Simulation summary

According to DFT (PBE), the (001) surface of α-ZrSi [Pnma] (10.6 Å film) (remark: doubtful: it includes the strain energy of another functional's geometry) has a surface energy of 2.27 J/m2.
At the PW91 level, the WGeSi(110) surface [I4mm] (film thickness 11.5 Å) (remark: doubtful: it includes the strain energy of another functional's geometry) shows a surface energy of 1.90 J/m2.
At the DFT (PBEsol) level, the LaMnSi2(001) surface [Cmcm] (film thickness 10.0 Å) shows a surface energy of 1.59 J/m2.
At the DFT (PBE) level, the Cs2FI(11-20) surface [R-3m] (film thickness 4.8 Å) shows a surface energy of 0.04 J/m2.
According to DFT (PBE), the (001) face of AgP2 (silver diphosphide) [P21/c] (film thickness 7.1 Å) (remark: doubtful: it includes the strain energy of another functional's geometry) has a surface energy of 0.97 J/m2.
At the DFT (r2SCAN) level, the alpha-zirconium(11-20) surface [P63/mmc] (film thickness 4.8 Å) shows a surface energy of 1.75 J/m2. Experimentally, Zr (α (hcp), P63/mmc) has a mean surface energy of 1.9 J/m².
According to PW91, the Mo3InSe3(10-10) surface [P63/m] (film thickness 15.2 Å) (remark: doubtful: it includes the strain energy of another functional's geometry) has a surface energy of 0.01 J/m2.
At the DFT (PBE) level, the NiAs-type scandium monotelluride(10-10) surface (film thickness 14.0 Å) (remark: doubtful: it includes the strain energy of another functional's geometry) shows a surface energy of 0.56 J/m2.
According to DFT-LDA, the Ru5Si3(100) surface [Pbam] (film thickness 10.4 Å) has a surface energy of 2.89 J/m2.
According to PET-OMat-S (machine-learned potential), the ordered PbSe0.8Te0.2(11-20) surface [R-3m] (film thickness 8.7 Å) has a surface energy of 0.22 J/m2.
At the PBEsol+D3(BJ) level, the cotunnite-type barium hydride(001) surface (film thickness 3.9 Å) (remark: doubtful: it includes the strain energy of another functional's geometry) shows a surface energy of 0.68 J/m2.
According to DFT (PBEsol), the (110) surface of fcc La [Fm-3m] (10.9 Å film) has a surface energy of 0.92 J/m2.
According to PBE+D3(BJ), the B1 zinc(II) oxide(001) surface (film thickness 10.8 Å) (remark: doubtful: it includes the strain energy of another functional's geometry) has a surface energy of 1.00 J/m2.
At the revTPSS level, the ordered Zr0.5Ti0.5O2(100) surface [P21] (film thickness 9.9 Å) (remark: doubtful: it includes the strain energy of another functional's geometry) shows a surface energy of 1.30 J/m2.
According to SevenNet-0 (machine-learned potential), the R-niobia(100) surface (film thickness 12.9 Å) has a surface energy of 0.63 J/m2.
At the DFT (PBE) level, the CaAl2Ge2(10-11) surface [P-3m1] (film thickness 13.0 Å) shows a surface energy of 0.87 J/m2.
At the PBE+D3(BJ) level, the Ga2AlSbAs2(100) surface [Imm2] (film thickness 8.3 Å) (remark: doubtful: it includes the strain energy of another functional's geometry) shows a surface energy of 0.77 J/m2.
At the PET-OMAD-S (machine-learned potential) level, the (010) surface of Bi3Sb [Cm] (4.5 Å film) shows a surface energy of 0.28 J/m2.
According to DFT (PBEsol), the (100) surface of Ti2CO2 [I-4m2] (8.2 Å film) has a surface energy of 1.29 J/m2.
According to r2SCAN+D3(BJ), the InGaAlAs3(010) surface [Imm2] (film thickness 4.2 Å) has a surface energy of 0.69 J/m2.
At the DFT-LDA level, the InGaAsSb(11-20) surface [R3m] (film thickness 4.3 Å) shows a surface energy of 0.43 J/m2.
At the DFT (PBEsol) level, the (111) surface of Cs2TeI6 [Fm-3m] (6.7 Å film) shows a surface energy of 0.06 J/m2.
At the DFT (PBEsol) level, the (110) surface of CsCl-type TlI [Pm-3m] (11.9 Å film) shows a surface energy of 0.13 J/m2.
According to DFT (PBE), the (11-20) surface of Ca2NCl [R-3m] (5.4 Å film) (remark: doubtful: it includes the strain energy of another functional's geometry) has a surface energy of 1.13 J/m2.
According to DFT (PBEsol), the (10-10) surface of CoZnTe2 [P-3m1] (10.9 Å film) has a surface energy of 0.37 J/m2.
According to DFT (PBEsol), the (100) surface of C54 TiSi2 [Fddd] (6.0 Å film) has a surface energy of 2.40 J/m2.
According to MACE-MPA-0 (machine-learned potential), the (10-10) surface of Li2HCl [R-3m] (6.7 Å film) has a surface energy of 0.37 J/m2.
According to DFT-LDA, the (311) face of CaF2 (calcium fluoride) [Fm-3m] (film thickness 9.7 Å) has a surface energy of 1.19 J/m2. In experiments on CaF2 (fluorite, Fm-3m), the surface energy is 0.45 J/m² (controlled cleavage).
At the DFT (PBEsol) level, the (11-20) face of SiC (silicon carbide) [P3m1] (film thickness 7.7 Å) (remark: doubtful: it includes the strain energy of another functional's geometry) shows a surface energy of 2.84 J/m2. In experiments on SiC (phase not stated), the mean surface energy is 2.8 J/m² (ceramic).
At the DFT (PBEsol) level, the In2AlP3(100) surface [I-4m2] (film thickness 6.1 Å) shows a surface energy of 0.84 J/m2.
At the DFT (PBEsol) level, the (001) surface of Pt2Mo-type VNi2 [Immm] (15.0 Å film) shows a surface energy of 3.04 J/m2.
According to optB88-vdW, the (11-20) surface of BaHfSbBi [R3m] (4.4 Å film) (remark: doubtful: it includes the strain energy of another functional's geometry) has a surface energy of 0.60 J/m2.